First-principles data

According to HSE06, a Ga atom (bonded to 4 N at 1.94 to 1.96 Å; 6.3 Å into the GaN from the interface) in a stack of SiO2/GaN(1-100) interface (remark: one small model of the interface) has an intrinsic-atomic-orbital (IAO) charge of Ga (ground state) of 0.85 e.

According to HSE06, a Ga atom (bonded to 3 N at 1.86 to 1.87 Å; 2.4 Å from the defect's centre; 1.7 Å into the GaN from the interface at the N face (000-1) of GaN) at an N vacancy (charge +3; 0.9 Å into the GaN from the interface at the N face (000-1) of GaN) in a stack of coherently strained Al0.25Ga0.75N on GaN(0001) (remark: one small model of the interface; the alloy is an ordered stand-in) has an intrinsic-atomic-orbital (IAO) charge of Ga (ground state) of 0.89 e.

According to HSE06, a Ga atom (bonded to 4 O at 1.81 to 1.85 Å; 4.5 Å into the β-Ga2O3 from the interface) in a stack of SiO2 (amorphous) on Ga2O3(001) (β phase) (remark: one small model of the interface) has an intrinsic-atomic-orbital (IAO) charge of Ga (ground state) of 1.15 e.